1. Cu5 Ni3 (No. 8), +2.25% (001) biaxial strain, out-of-plane dimension fixed: EAM (force field) strain-induced change in total energy 11.77 meV atom⁻¹, average in-plane stress (σxx + σyy)/2 (tensile > 0) 6.912 GPa
2. ordered Zr₀.₂₅Hf₀.₇₅Si (No. 25), at a pressure of 12 GPa: GGA-PBE longest Si–X distance (X = first-shell neighbor) 2.940 angstrom, volumetric change -9.309 %
3. Hf2 N3 Ti2 (No. 160): MACE-MPA-0 (machine-learned potential) second-order elastic constant C44 67.72 GPa, Poisson's ratio (Voigt–Reuss–Hill average) 0.299, polycrystalline P-wave velocity 6.121 km s⁻¹, isotropic aggregate VS 3.276 km s⁻¹, Debye temperature (elastic) 475.2 K
4. O8 Si3 Ti1 (No. 65): DFT-LDA harmonic average of the effective mass of holes over crystal directions 1.534 m_e
5. Al3 As2 P1 (No. 156): GFN1-xTB (tight binding) frequency of the lowest Γ-point optical mode (negative values denote imaginary frequencies) 45.47 cm⁻¹
6. Al2 Hf1 O6 Sr1 (No. 123), at a pressure of 15 GPa: PET-OMAD-S (machine-learned potential) volume 9 Å³ per atom
7. MgSn2ZnO4 (P3m1): SevenNet-l3i5 (machine-learned potential) (remark: without LO-TO splitting) highest-frequency Γ mode without LO–TO splitting 532 cm⁻¹
8. Co5 Mn2 Pt1 (No. 123): PET-OMat-S (machine-learned potential) B0 157 GPa
9. monoclinic Ag₂CO₃, -0.8% uniaxial strain parallel to [010]: r²SCAN (remark: doubtful) harmonic average of the effective mass of holes over crystal directions 1.147 m_e
10. Al1 As3 In2 (No. 6), -2.4% uniaxial strain parallel to [100]: GGA-PBE computed minimum direct band gap 0.285 eV
11. Ag17 La2 (No. 166): PET-OMat-S (machine-learned potential) (remark: without LO-TO splitting) highest-frequency Γ mode without LO–TO splitting 198 cm⁻¹
12. rutile MgF₂ (No. 136): GGA-PBEsol harmonic average of the effective mass of holes over crystal directions 2.930 m_e